First-principles data

clean (0001) surface of ruthenium, reaction Ru(tmm)(CO)3 → Ru(tmm)(CO)3* (between the inhibitors; Ru(tmm)(CO)3 = tricarbonyl(trimethylenemethane)ruthenium) at a full inhibitor layer of (dimethylamino)trimethylsilane (bound by SiMe3(NMe2) → SiC5H14N* + ½ H2; 1.9 per nm²), 1.57 nm² supercell, gas pressure 10 Pa by transition-state theory on r2SCAN+rVV10 (remark: not checked against measurements; from a constrained structure, not a true saddle; the inhibitors move aside, over an unknown barrier; the top may be a constrained point on the way into the layer; with estimated vibrations) → log10 of the prefactor of the reaction from the adsorbed state in s⁻¹ (250 °C) 12.1, log10 of the rate constant of the reaction from the adsorbed state in s⁻¹ (250 °C) 2.9
a-SiO2 slab with 4.1 surface OH per nm², reaction WF6 → WF5* + F* (opening one of the surface's Si-O bonds), 1.45 nm² supercell, gas pressure 10 Pa by transition-state theory on r2SCAN+rVV10 (remark: this method missed its lab check on sticking probabilities; one patch of a glass that a learned potential made; the slab has a lower form; with estimated vibrations) → log10 of the prefactor of the reaction from the adsorbed state in s⁻¹ (250 °C) 10.6, log10 of the rate constant of the reaction from the adsorbed state in s⁻¹ (250 °C) 3.3
clean (110) surface of tungsten, reaction PhCOOH → C7H5O2* + H* (by C-H scission; PhCOOH = benzoic acid), 1.13 nm² supercell, gas pressure 10 Pa by transition-state theory on r2SCAN+rVV10 (remark: this method missed its lab check on sticking probabilities; with estimated vibrations) → log10 of the prefactor of the reaction from the adsorbed state in s⁻¹ (250 °C) 13.1, log10 of the rate constant of the reaction from the adsorbed state in s⁻¹ (250 °C) 4.6